DFT results

PBEsol run on KNaBa2Br6 (R3) finished: theoretical minimum direct energy gap = 4.496 eV
r2SCAN run on cubic Sr₃PCl₃ (Pm3̄m, No. 221), using the Ca₃PCl₃ cell parameters finished: average nearest-neighbor distance ⟨dNN⟩ = 2.844 Å, ⟨d⟩ from the Sr site to its 6 NNs = 2.844 Å
r2SCAN run on tetragonal BaMgO₂ (P4/nmm, No. 129), at a pressure of 12 GPa finished: theoretical minimum direct energy gap = 3.432 eV
r2SCAN run on tetragonal Ti₂ZrN₃ (I4/mmm, No. 139) finished: enthalpy of formation = -1.92 eV per atom
LAK run on hexagonal CsZnP (P6₃/mmc, No. 194) finished: theoretical minimum direct energy gap = 1.132 eV
r2SCAN run on tetragonal TaW₄ (I4/m, No. 87) finished: enthalpy of formation = -0.08 eV per atom
PBEsol run on TaMo2N3 (R32) finished: theoretical bandgap = 0.00 eV
r2SCAN run on MnZnCo2Se4 (P-42m) (remark: doubtful: the cells may be in different spin or electronic states, so their differences needn't come from the stated change) finished: D_calc = 5.013 g/cm³, average nearest-neighbor distance ⟨dNN⟩ = 2.492 Å, lattice parameter a = 5.667 Å, length of lattice vector c = 5.716 Å, mean bond length at the Co site for 4-fold coordination = 2.480 Å